{"formula": "HI_ads → H_ads + I_ads on I-precovered Rh(111), with 6.0 × 10^14 I atoms/cm² already on the surface", "case": "1.01 nm² surface supercell", "xc": "rev-vdW-DF2", "remark": "the saddle is mainly another motion than the bond's breaking", "I–H distance in the transition state, breaking bond [Å]": 1.73, "ν_imag of the transition state (magnitude, slab frozen) [1/cm]": 556, "q_Bader(ads) at the TS [e]": 0.06, "zero-point vibrational energy correction to the forward reaction barrier [eV]": -0.04}